Calculated properties

crystal & symmetry & case & method & remark & result & observed \\
\hline
monoclinic LaTaO₄ & - & Co incorporated on the Ta sublattice (Co_Ta) & HSE & further charges may be stable & transition level above valence band (+4/+3) 0.62 eV; transition level below conduction band (+4/+3) 4.41 eV & - \\
Ca₀.₉Sc₀.₁O₁.₀₅ on a Si substrate & - & - & r2SCAN with hybrid band edges & a learned potential made the glass; this method failed its lab check & electron barrier 1.56 eV & - \\
double perovskite Ca₃WO₆ & - & Nb incorporated on the W sublattice (Nb_W), at the defect's most favorable μ limit & r2SCAN with HSE06 band edges & further charges may be stable & formation energy with Fermi level in mid gap 0.24 eV & - \\
K₂EuSi₄O₁₀ & No. 2 & - & r2SCAN+U & - & Curie Weiss temperature 3.4 K & - \\
P4₂/nmc Nb₄O₅(201)/P6₃/mmc WSe₂(0001) junction & - & - & r2SCAN+rVV10 & this method failed a lab check: work of separation & work of separation 0.59 J/m² & - \\
Ra₂BiF₈ & No. 44 & - & r²SCAN & - & mean electron effective mass 21.00 electron masses & - \\
Rb₂Cu₃AcF₁₂ & No. 166 & - & r²SCAN & - & field gradient Vzz (Rb) 0.03 ×10²¹ V/m² & - \\
Sb(0001) on CaWO4(001) (scheelite structure) & - & - & r2SCAN+rVV10 & this method failed a lab check: a work of adhesion's change between two substrates & contact angle 76 degrees & - \\
CdZnSe2 & Pmn21 & - & r2SCAN+rVV10 and r2SCAN & - & hole polaron mass 0.63 m_e & - \\
Fe₆IrGe & No. 123 & - & r²SCAN & - & field gradient Vzz (Ir) -4.48 ×10²¹ V/m²; field gradient's asymmetry (Ir) 0.00; quadrupole coupling size (Ir) 88.4 MHz; highest NQR line (Ir) 44.2 MHz & - \\
KCl(001) (rock salt type) covered by In(101) & - & - & r2SCAN+rVV10 & - & spacing 3.42 Å & - \\
junction between AlPSb (Sb fraction 0.5) and GaAsSb (Sb fraction 0.6875), strained to InP (001) & - & - & HSE06 with spin–orbit coupling & the electron barrier from the first layer into the second and hole barrier from the first layer into the second missed their lab checks & electron barrier from the first layer into the second -0.066 eV & - \\
Sc₂TeO₆ & No. 136 & C incorporated on the O sublattice (C_O), Wyckoff position 4f (0.29, 0.29, 0), growth conditions most favorable for the defect & r2SCAN with HSE06 band edges & further charges may be stable & formation energy with Fermi level at valence band top (charge +4) -2.78 eV; formation energy with Fermi level at valence band top (charge +3) -0.52 eV; formation energy with Fermi level at valence band top (charge +1) 3.57 eV & - \\
RuSbAs & Pmn21 & - & HSE06 with spin–orbit coupling & - & undoped conductivity over relaxation time (c, 300 K) 1.2e-06 ×10¹⁸ per Ω m s; undoped conductivity over relaxation time (c, 600 K) 0.0057 ×10¹⁸ per Ω m s; undoped conductivity over relaxation time (c, 900 K) 0.13 ×10¹⁸ per Ω m s & - \\
CaH₂P₂O₇ & No. 15 & calculated at 600 K & r²SCAN & - & four phonon percent of heat carrying phonons scattering 15; tunnelling percent of conductivity 31 & - \\
Pm3̄m KZnF₃(100)/I4/mmm Bi₂O₂Se(103) junction & - & - & r2SCAN+rVV10 with HSE06 band edges & this method missed its lab check & conduction offset (film less substrate) 3.46 eV & - \\
Sr₅Sn₂Sb & No. 140 & - & r²SCAN & - & nearest neighbours (Sn–Sn) 2.98 Å; nearest neighbours (Sr–Sn) 3.43 Å; nearest neighbours (Sr–Sb) 3.61 Å & - \\
rhombohedral LaAlO₃ & No. 167 & Ca–vacancy defect pair (Ca_La–V_Al) & PBE0 & the host may rearrange around Ca_La–v_Al(0); a level of Ca_La–v_Al may be missing & transition level above valence band (0/-4) 1.82 eV & - \\
Ca₅Sn₂As & No. 140 & - & r²SCAN & - & calculated band gap 0.5 eV & - \\
MgMnPd₂ & No. 139 & - & r2SCAN with spin–orbit coupling & - & magnetic anisotropy constant -0.36 MJ/m³; magnetic anisotropy energy -0.14 meV per magnetic atom & - \\
Fr₂NaAu₂ & No. 15 & Au-197 Moessbauer spectrometry & r²SCAN & - & quadrupole splitting (Au) -1.67 mm/s; field gradient Vzz (Au) -14.8 ×10²¹ V/m²; field gradient's asymmetry (Au) 0.62 & - \\
frohbergite (FeTe₂) & - & geometry: r2SCAN & G₀W₀@r2SCAN & - & calculated band gap 0.6 eV & band gap 0.92 eV (thermal gap) \\
Ba₆AuP₂I₃ & No. 12 & - & r2SCAN+rVV10 & - & states at the Fermi level per eV per atom of its element (Ba 5d) 0.14; states at the Fermi level per eV per atom of its element (Au 5d) 0.006; states at the Fermi level per eV per atom of its element (P 3p) 0.026; states at the Fermi level per eV per atom of its element (I 5p) 0.006 & - \\
Sc2CoAl3 & P63/mmc & - & r²SCAN & - & mean spins by Hirshfeld partitioning (Co) 0.56 μB & - \\
MoFeIr2 & I4/mmm & - & r²SCAN & - & field gradient Vzz (Mo) 0.40 ×10²¹ V/m²; quadrupole coupling size (Mo) 0.212 MHz; highest NQR line (Mo) 0.064 MHz & - \\
stannite Cu₂ZnGeS₄ & - & antisite Zn on the Ge sublattice (Zn_Ge) & HSE & further charges may be stable & transition level above valence band (-1/-2) 0.64 eV; transition level below conduction band (-1/-2) 1.00 eV & - \\
CaNiN & P42/mmc & - & r²SCAN & - & bulk modulus 114 GPa & - \\
ScCo₄Ga₈ & No. 139 & - & r2SCAN with spin–orbit coupling & - & magnetic anisotropy constant 0.22 MJ/m³; magnetic anisotropy energy 0.060 meV per magnetic atom & - \\
CrNi₅ & No. 38 & - & r²SCAN & - & volume 11 Å³ per atom & - \\
LaRh2P2 & P4/nmm & - & r²SCAN & - & lowest plasmon 16.56 eV & - \\
Bi₃(TeO₆)(BO₃) & No. 173 & - & r²SCAN & - & rms displacement at 298 K (Bi, c) 0.087 Å; rms displacement at 298 K (Bi, perpendicular to c) 0.081 Å; rms displacement at 298 K (B, c) 0.087 Å; rms displacement at 298 K (B, perpendicular to c) 0.081 Å; rms displacement at 298 K (Te, c) 0.073 Å; rms displacement at 298 K (Te, perpendicular to c) 0.070 Å & - \\
Ti₂SnO₆ & No. 162 & vacancy on the Ti sublattice (V_Ti) & r2SCAN with HSE06 band edges & - & unpaired electrons (charge +2) 2 & - \\